Calculated properties

wurtzite AlN with Mg on 12.5% of the cation sites and Si on 12.5% of the cation sites, stress-free, one quasi-random Al36Mg6Si6N48 cell; DFT-r2SCAN (remark: the same calculation in r2SCAN+rVV10 missed its lab check); high-frequency relative permittivity ε_∞ perpendicular to c 4.22; electronic dielectric constant along [0001] 4.41
elementary step CH3CH(O)CH2NC* → CH2CH(O)CH2NC* + H* on the Ni-terminated (100) surface of δ-Ni2Si (axes b < a < c); RPBE//rev-vdW-DF2 (remark: not checked against measurements); Δ_rE for separately adsorbed species 0.58 eV
AlMe2(OiPr) adsorbed on amorphous SiO2 with 4.1 Si-CH3 per nm², coverage 0.69 per nm², intact; r²SCAN+rVV10 (remark: one small patch, and a learned potential made the glass); length of the shortest adsorbate-to-surface Al-O bond 1.85 angstrom; length of the shortest adsorbate-to-surface O-Si bond 1.76 angstrom; maximum change in Al–O bond length upon adsorption 0.152 angstrom; maximum change in C–O bond length upon adsorption 0.051 angstrom; maximum change in Al–C bond length upon adsorption -0.017 angstrom
gaseous Rh(CO)2⁻, singlet, anion of: dicarbonylrhodium; ωB97X-D3(BJ); r(Rh-C) (center to ligand) 1.831 angstrom; angle subtended at Rh by two C atoms 124 °
the reaction SiF3CH3* → SiF2CH3* + F* on Si-terminated tetragonal MoSi2(112) precovered with 14.5 F per nm², 1.24 nm² cell; harmonic transition-state theory on RPBE//rev-vdW-DF2 (remark: the surface itself rearranges; the layer rearranges into a lower form than its reference; an adsorbed state may be short-lived; the layer has a lower arrangement that the search missed; counts from the reactant's rearranged layer; the top may be too high, as its layer is in a higher form than the reactant's; may include a further rebuilding of the surface; the reactant is unbound in this method, so this means little); log10 k_fwd (s⁻¹) at 200 °C -20.8; log10 k_fwd (s⁻¹) at 300 °C -15.1; log10 k_fwd (s⁻¹) at 400 °C -11.1
Ru (P63/mmc), in tension along [10-10], other stresses relaxed; DFT-r2SCAN; strain perpendicular to both the pulling direction and [-12-10] at 1% axial extension -0.2 %; strain perpendicular to both the pulling direction and [-12-10] at 2.5% axial extension -0.5 %; strain perpendicular to both the pulling direction and [-12-10] at 5% axial extension -1.1 %; strain perpendicular to both the pulling direction and [-12-10] at 7.5% axial extension -1.6 %; strain perpendicular to both the pulling direction and [-12-10] at 10% axial extension -2.3 %; strain perpendicular to both the pulling direction and [-12-10] at 12.5% axial extension -3.0 %
Sc-substituted polar orthorhombic HfO2 with Sc on 6.25% of cation sites and 1.56% of the O sites vacant to compensate it, (111)-oriented film, ε = +3% (biaxial), one Hf30Sc2O63 special quasirandom structure, monodomain, x1 along the long cell axis, x3 along P referenced to fluorite; DFT-PBEsol (remark: not checked against measurements); piezoelectric modulus e31 -4.01 C/m2; piezoelectric modulus e32 -2.43 C/m2; piezoelectric modulus e15 -0.60 C/m2; piezoelectric modulus e24 0.71 C/m2
amorphous InGaZnO4 of low density (5.24 g/cm³), Zn atom (bonded to 4 O at 1.92 to 2.16 Å), defect-free, quenched sample 8; DFT-r2SCAN (remark: such values missed their lab check; a learned potential made the glass; the sign means little, as η is near 1); electric quadrupole interaction constant C_Q(⁶⁷Zn) -19.7 MHz; EFG tensor asymmetry 0.93
gas-phase DEA reaction WOBr3 + e⁻ → WBr3⁻ + O; r²SCAN-D4//ωB97X-D3(BJ) (remark: not checked against measurements); reaction threshold energy from thermochemistry at 0 K 5.33 eV
reaction of adsorbed Cp with adsorbed atomic O to form adsorbed cyclo[CCHCHCHCH] and adsorbed OH on Mo(111); harmonic transition-state theory on RPBE//rev-vdW-DF2 (remark: the barrier may be far too high, as the path may not begin at the reactant's lowest pose); log10 k_fwd (s⁻¹ per site, unit coverages) at 200 °C 2.0; log10 k_fwd (s⁻¹ per site, unit coverages) at 300 °C 3.9; log10 k_fwd (s⁻¹ per site, unit coverages) at 400 °C 5.2; log10 of the site-normalized backward rate constant in s⁻¹ at unit coverages, 300 °C 7.8
amorphous mixed oxide of indium, gallium and zinc in the atomic proportions 1:3:2, In atom (bonded to 5 O; 3.19 Å from the defect) at interstitial H (charge -1; as a hydroxyl; nearest metals Ga at 2.4 Å, Zn at 2.7 Å, Ga at 2.9 Å, In at 3.1 Å and In at 3.2 Å); HSE06 on r²SCAN geometries (remark: such values missed their lab check, which had only other elements; a learned potential made the glass; metals trap two of the electrons, and in HSE06 such forms are almost never as stable as charge +1; includes a lasting rearrangement of the glass); ¹¹⁵In nuclear quadrupole coupling constant (C_Q) -124 MHz
molybdenum monocarbide (P-6m2, no. 187), Ru_Mo center; optB86b-vdW on r²SCAN geometries (remark: not checked against measurements); defect formation energy of dissolved Ru, chemical potentials fixed by bulk Ru and bulk Mo 0.98 eV
surface reaction cyclo[CCHCHCHCH](a) → CHCHCHCHC(a) on the Ir(111) facet; rev-vdW-DF2 (remark: this method missed its lab check); intrinsic activation energy of the surface step, from the adsorbed reactant 0.88 eV
amorphous oxide of Ga and Zn in the atomic ratio 1:5, O atom (of a hydroxyl; neighbours Zn at 1.94 Å (which has 4 O), Zn at 2.08 Å (4 O), Zn at 2.12 Å (4 O); H at 0.967 Å; 0.97 Å from the defect) at interstitial H (charge +1; as a hydroxyl; nearest metals Zn at 2.4 Å, Zn at 2.6 Å, Zn at 2.6 Å, Zn at 2.6 Å and Zn at 2.7 Å); r²SCAN ΔSCF (remark: a learned potential made the glass; without the cell's charged background, about 0.2 eV higher per unit of positive charge); O 1s core-level binding energy shift relative to the O average in the defect-free film 1.86 eV
the reaction CH2CHO* → CHCHO* + H* on W(110); harmonic transition-state theory on optB88-vdW//rev-vdW-DF2 (remark: the same calculation in rev-vdW-DF2 missed its lab check on barriers); log10 k_fwd (s⁻¹) at 200 °C 9.2; log10 k_fwd (s⁻¹) at 300 °C 9.9; log10 k_fwd (s⁻¹) at 400 °C 10.4; log10 of the site-normalized backward rate constant in s⁻¹ at unit coverages, 300 °C 4.8
Al2O3 (amorphous, bare surface), C atom (in C2H6Al; bonded to 3 H and Al, and to Al of the surface) of reacted AlMe2Cl (split into C2H6Al (on Al and O) and Cl (on Al)), at a coverage of 0.90/nm²; HSE06 ΔSCF on r²SCAN+rVV10 geometries (remark: its lab check passed, but had no case like this; one small patch, and a learned potential made the glass; other products may be lower); C 1s XPS peak position on a binding-energy scale zeroed at the adsorbate-free surface's vacuum level and calibrated with one measured line 290.59 eV